First-principles data

Formula	Space group	Theory	Volume [Å³/atom]
Sr3Sn2O3Te3	R3m, #160	r²SCAN	26.2